| Crystal | Case | Theory | Remark | Result |
|---|---|---|---|---|
| amorphous In-Zn-O with In:Zn = 1:1 | O atom (neighbours Zn at 1.92 Å (which has 4 O), In at 2.10 Å (5 O), In at 2.11 Å (6 O)), pristine, quenched model 5, 1 eV broadening, energies calibrated against the measured ZnO peak | r2SCAN with half a core hole | such values missed their lab check; a learned potential made the glass | onset of the O K-edge absorption (where the cross-section reaches 0.25 Mb) 531.01 eV; centroid of the O K-edge absorption (over 528 to 548 eV) 538.42 eV; peak energy of the O K-edge absorption (1st of 3 peaks) 532.8 eV; peak energy of the O K-edge absorption (2nd of 3 peaks) 537.5 eV; peak energy of the O K-edge absorption (3rd of 3 peaks) 540.4 eV |
| low-density a-InGaZnO4 (ρ = 4.75 g/cm³) | O atom (neighbours Ga at 1.85 Å (which has 5 O), Ga at 1.85 Å (4 O), Zn at 2.08 Å (4 O)), pristine, quenched model 6, 1 eV broadening, energies calibrated against the measured ZnO peak | LAK with a full core hole on r2SCAN geometries | such values missed their lab check; a learned potential made the glass | onset of the O K-edge absorption (where the cross-section reaches 0.25 Mb) 532.26 eV; centroid of the O K-edge absorption (over 528 to 548 eV) 538.69 eV; peak energy of the O K-edge absorption (1st of 3 peaks) 534.6 eV; peak energy of the O K-edge absorption (2nd of 3 peaks) 538.8 eV; peak energy of the O K-edge absorption (3rd of 3 peaks) 545.7 eV |
| amorphous In-Zn-O with In:Zn = 1:2 | O atom (neighbours Zn at 2.07 Å (which has 3 O), Zn at 2.07 Å (4 O), Zn at 2.11 Å (5 O), Zn at 2.13 Å (5 O), Zn at 2.32 Å (5 O); 2.67 Å from the defect) at an O vacancy (charge 0; the missing O was bonded to 4 Zn; nearest metals Zn at 1.4 Å, Zn at 1.6 Å, Zn at 1.7 Å, Zn at 2.3 Å and Zn at 3.1 Å), broadening = 1 eV, energy calibrated to expt. ZnO peak | r2SCAN with a full core hole | such values missed their lab check; a learned potential made the glass | onset of the O K-edge absorption (where the cross-section reaches 0.25 Mb) 531.50 eV; centroid of the O K-edge absorption (over 528 to 548 eV) 538.24 eV; peak energy of the O K-edge absorption (1st of 4 peaks) 533.9 eV; peak energy of the O K-edge absorption (2nd of 4 peaks) 537.2 eV; peak energy of the O K-edge absorption (3rd of 4 peaks) 542.0 eV; peak energy of the O K-edge absorption (4th of 4 peaks) 546.5 eV |
| amorphous Ga-Zn-O with Ga:Zn = 1:2 | O atom (neighbours Ga at 1.80 Å (which has 4 O), Ga at 1.89 Å (4 O), Zn at 1.98 Å (4 O)), pristine, quenched model 3, 1 eV broadening, energies calibrated against the measured ZnO peak | r2SCAN with half a core hole | such values missed their lab check; a learned potential made the glass | onset of the O K-edge absorption (where the cross-section reaches 0.25 Mb) 532.52 eV; centroid of the O K-edge absorption (over 528 to 548 eV) 539.33 eV; peak energy of the O K-edge absorption (1st of 2 peaks) 537.9 eV; peak energy of the O K-edge absorption (2nd of 2 peaks) 546.3 eV |
| amorphous In-Ga-Zn-O (In:Ga:Zn = 5:1:3) | O atom (neighbours In at 2.05 Å (which has 5 O), Zn at 2.05 Å (4 O), Zn at 2.06 Å (4 O), In at 2.16 Å (5 O); 2.5 Å from the defect) at an O vacancy (charge +2; the missing O was bonded to 2 In and 2 Zn; nearest metals In at 2.3 Å, In at 2.5 Å, Zn at 2.5 Å, Zn at 2.7 Å and Zn at 2.8 Å), broadening = 1 eV, energy calibrated to expt. ZnO peak | r2SCAN with a full core hole | such values missed their lab check; a learned potential made the glass; includes a lasting rearrangement of the glass | onset of the O K-edge absorption (where the cross-section reaches 0.25 Mb) 531.81 eV; centroid of the O K-edge absorption (over 528 to 548 eV) 538.43 eV; peak energy of the O K-edge absorption (1st of 3 peaks) 533.1 eV; peak energy of the O K-edge absorption (2nd of 3 peaks) 534.5 eV; peak energy of the O K-edge absorption (3rd of 3 peaks) 539.8 eV |
| amorphous In-Zn oxide (In:Zn = 2:1) | O atom (neighbours In at 2.13 Å (which has 6 O), In at 2.17 Å (5 O), In at 2.18 Å (5 O), In at 2.24 Å (5 O)), defect-free, quenched sample 2, 1 eV broadening, energy scale calibrated to ZnO's measured peak | r2SCAN with a full core hole | such values missed their lab check; a learned potential made the glass | onset of the O K-edge absorption (where the cross-section reaches 0.25 Mb) 531.51 eV; centroid of the O K-edge absorption (over 528 to 548 eV) 538.29 eV; peak energy of the O K-edge absorption (1st of 2 peaks) 533.2 eV; peak energy of the O K-edge absorption (2nd of 2 peaks) 539.6 eV |
| amorphous In-Ga-Zn-O (In:Ga:Zn = 5:1:6) | O atom (neighbours Zn at 2.00 Å (which has 4 O), Zn at 2.01 Å (4 O), In at 2.14 Å (6 O), In at 2.34 Å (6 O)), pristine, quenched model 6, 1 eV broadening, energies calibrated against the measured ZnO peak | LAK with a full core hole on r2SCAN geometries | such values missed their lab check; a learned potential made the glass | onset of the O K-edge absorption (where the cross-section reaches 0.25 Mb) 531.82 eV; centroid of the O K-edge absorption (over 528 to 548 eV) 538.13 eV; peak energy of the O K-edge absorption (1st of 2 peaks) 533.6 eV; peak energy of the O K-edge absorption (2nd of 2 peaks) 537.5 eV |
| amorphous In-Ga-Zn-O (In:Ga:Zn = 2:1:2) | O atom (neighbours Zn at 2.01 Å (which has 4 O), In at 2.03 Å (4 O), In at 2.10 Å (5 O)), pristine, quenched model 6, 1 eV broadening, energies calibrated against the measured ZnO peak | LAK with a full core hole on r2SCAN geometries | such values missed their lab check; a learned potential made the glass | onset of the O K-edge absorption (where the cross-section reaches 0.25 Mb) 530.91 eV; centroid of the O K-edge absorption (over 528 to 548 eV) 538.38 eV; peak energy of the O K-edge absorption (1st of 4 peaks) 532.2 eV; peak energy of the O K-edge absorption (2nd of 4 peaks) 538.2 eV; peak energy of the O K-edge absorption (3rd of 4 peaks) 543.5 eV; peak energy of the O K-edge absorption (4th of 4 peaks) 546.5 eV |
| amorphous In-Ga-Zn oxide (In:Ga:Zn = 1:4:1) | O atom (neighbours Ga at 1.85 Å (which has 4 O), Ga at 1.88 Å (4 O), Ga at 1.89 Å (5 O); 3.83 Å from the defect) at an O vacancy (charge +2; the missing O was bonded to 1 In and 2 Ga; nearest metals Ga at 2.1 Å, In at 2.1 Å, Ga at 2.6 Å, Ga at 3.0 Å and In at 3.5 Å), 1 eV broadening, energy scale calibrated to ZnO's measured peak | r2SCAN with half a core hole | such values missed their lab check; a learned potential made the glass | onset of the O K-edge absorption (where the cross-section reaches 0.25 Mb) 533.13 eV; centroid of the O K-edge absorption (over 528 to 548 eV) 539.57 eV; peak energy of the O K-edge absorption (1st of 3 peaks) 535.7 eV; peak energy of the O K-edge absorption (2nd of 3 peaks) 539.1 eV; peak energy of the O K-edge absorption (3rd of 3 peaks) 543.9 eV |
| amorphous In-Zn-O with In:Zn = 5:1 | O atom (of a hydroxyl; neighbours Zn at 2.17 Å (which has 5 O), In at 2.19 Å (5 O), In at 2.34 Å (6 O); H at 0.969 Å; 0.97 Å from the defect) at interstitial H (charge +1; as a hydroxyl; nearest metals Zn at 2.5 Å, In at 2.6 Å, In at 2.6 Å, In at 3.0 Å and Zn at 3.2 Å), broadening = 1 eV, energy calibrated to expt. ZnO peak | LAK with a full core hole on r2SCAN geometries | such values missed their lab check; a learned potential made the glass | onset of the O K-edge absorption (where the cross-section reaches 0.25 Mb) 532.90 eV; centroid of the O K-edge absorption (over 528 to 548 eV) 538.67 eV; peak energy of the O K-edge absorption (1st of 3 peaks) 534.9 eV; peak energy of the O K-edge absorption (2nd of 3 peaks) 536.9 eV; peak energy of the O K-edge absorption (3rd of 3 peaks) 540.5 eV |
| amorphous Ga-Zn-O with Ga:Zn = 5:1 | O atom (neighbours Ga at 1.90 Å (which has 6 O), Ga at 1.92 Å (5 O), Zn at 2.09 Å (4 O), Ga at 2.13 Å (6 O)), pristine, quenched model 7, 1 eV broadening, energies calibrated against the measured ZnO peak | r2SCAN with half a core hole | such values missed their lab check; a learned potential made the glass | onset of the O K-edge absorption (where the cross-section reaches 0.25 Mb) 532.81 eV; centroid of the O K-edge absorption (over 528 to 548 eV) 539.51 eV; peak energy of the O K-edge absorption (1st of 2 peaks) 535.2 eV; peak energy of the O K-edge absorption (2nd of 2 peaks) 540.1 eV |
| amorphous Ga-Zn-O with Ga:Zn = 1:5 | O atom (of a hydroxyl; neighbours Zn at 2.01 Å (which has 4 O), Zn at 2.06 Å (4 O), Zn at 2.10 Å (4 O); H at 0.968 Å; 0.97 Å from the defect) at interstitial H (charge +1; as a hydroxyl; nearest metals Zn at 2.6 Å, Zn at 2.6 Å, Zn at 2.7 Å, Zn at 3.1 Å and Ga at 3.4 Å), broadening = 1 eV, energy calibrated to expt. ZnO peak | LAK with a full core hole on r2SCAN geometries | such values missed their lab check; a learned potential made the glass; includes a lasting rearrangement of the glass | onset of the O K-edge absorption (where the cross-section reaches 0.25 Mb) 533.45 eV; centroid of the O K-edge absorption (over 528 to 548 eV) 539.46 eV; peak energy of the O K-edge absorption (1st of 3 peaks) 535.3 eV; peak energy of the O K-edge absorption (2nd of 3 peaks) 539.0 eV; peak energy of the O K-edge absorption (3rd of 3 peaks) 544.5 eV |
| amorphous In-Ga-Zn-O (In:Ga:Zn = 1:3:6) | O atom (neighbours Ga at 1.83 Å (which has 4 O), Zn at 1.85 Å (3 O), Zn at 2.01 Å (4 O); 2.59 Å from the defect) at an O vacancy (charge 0; the missing O was bonded to 2 Ga and 1 Zn; nearest metals Ga at 1.5 Å, Ga at 1.6 Å, Zn at 2.4 Å, Ga at 3.3 Å and Zn at 3.5 Å), broadening = 1 eV, energy calibrated to expt. ZnO peak | LAK with a full core hole on r2SCAN geometries | such values missed their lab check; a learned potential made the glass | onset of the O K-edge absorption (where the cross-section reaches 0.25 Mb) 531.83 eV; centroid of the O K-edge absorption (over 528 to 548 eV) 538.75 eV; peak energy of the O K-edge absorption (1st of 3 peaks) 534.6 eV; peak energy of the O K-edge absorption (2nd of 3 peaks) 537.8 eV; peak energy of the O K-edge absorption (3rd of 3 peaks) 543.6 eV |
| amorphous In-Ga-Zn-O (In:Ga:Zn = 2:1:3) | O atom (neighbours Zn at 1.95 Å (which has 4 O), In at 2.12 Å (6 O), In at 2.22 Å (6 O), Zn at 2.26 Å (6 O)), pristine, quenched model 3, 1 eV broadening, energies calibrated against the measured ZnO peak | r2SCAN with a full core hole | such values missed their lab check; a learned potential made the glass | onset of the O K-edge absorption (where the cross-section reaches 0.25 Mb) 531.68 eV; centroid of the O K-edge absorption (over 528 to 548 eV) 538.31 eV; peak energy of the O K-edge absorption (1st of 3 peaks) 533.4 eV; peak energy of the O K-edge absorption (2nd of 3 peaks) 536.9 eV; peak energy of the O K-edge absorption (3rd of 3 peaks) 546.4 eV |
| amorphous In-Ga-Zn-O (In:Ga:Zn = 1:2:1) | O atom (neighbours Ga at 1.86 Å (which has 4 O), Ga at 1.88 Å (4 O), Zn at 1.90 Å (3 O); 2.85 Å from the defect) at an O vacancy (charge +2; the missing O was bonded to 1 In, 1 Ga and 2 Zn; nearest metals Ga at 2.5 Å, In at 2.6 Å, Zn at 2.6 Å, Zn at 3.4 Å and Ga at 3.5 Å), broadening = 1 eV, energy calibrated to expt. ZnO peak | r2SCAN with half a core hole | such values missed their lab check; a learned potential made the glass | onset of the O K-edge absorption (where the cross-section reaches 0.25 Mb) 532.54 eV; centroid of the O K-edge absorption (over 528 to 548 eV) 539.20 eV; peak energy of the O K-edge absorption (1st of 3 peaks) 534.5 eV; peak energy of the O K-edge absorption (2nd of 3 peaks) 537.4 eV; peak energy of the O K-edge absorption (3rd of 3 peaks) 542.3 eV |
| amorphous In-Zn-O with In:Zn = 1:3 | O atom (neighbours Zn at 1.90 Å (which has 4 O), Zn at 1.91 Å (4 O), Zn at 1.96 Å (4 O), In at 2.17 Å (6 O)), pristine, quenched model 5, 1 eV broadening, energies calibrated against the measured ZnO peak | LAK with a full core hole on r2SCAN geometries | such values missed their lab check; a learned potential made the glass | onset of the O K-edge absorption (where the cross-section reaches 0.25 Mb) 532.62 eV; centroid of the O K-edge absorption (over 528 to 548 eV) 538.89 eV; peak energy of the O K-edge absorption (1st of 2 peaks) 534.7 eV; peak energy of the O K-edge absorption (2nd of 2 peaks) 538.0 eV |